First-principles data

We ran LDA on YTaP2Cl2 (space group P-6m2) and found that its heat of formation is -0.50 eV atom⁻¹.
When Tl2NiPbTe4 (space group I-42m) is calculated with revPBE (remark: doubtful: it includes the strain energy of another functional's geometry), the heat of formation is -0.06 eV atom⁻¹.
When Sn3SSe5 (space group P3m1) is calculated with rev-vdW-DF2, the heat of formation is -0.36 eV atom⁻¹.
We ran GGA-PBE on LiSr2CoN2 (space group P42/mnm) (spins ferromagnetic) and found that its heat of formation is -0.54 eV atom⁻¹.
We ran LDA on MgHg2O3 (space group Cmc21) (remark: doubtful: it includes the strain energy of another functional's geometry) and found that its heat of formation is -1.20 eV atom⁻¹.
When ordered Ta0.5Nb0.5Cl4 (space group P422) is calculated with GGA-PBEsol, the heat of formation is -1.35 eV atom⁻¹.
When Sr2BiTaO6 (space group P2_1/c) is calculated with vdW-DF-C09, the heat of formation is -2.71 eV atom⁻¹.
When SnBeS2 (space group P-6m2) is calculated with PW91 (remark: doubtful: it includes the strain energy of another functional's geometry), the heat of formation is -0.58 eV atom⁻¹.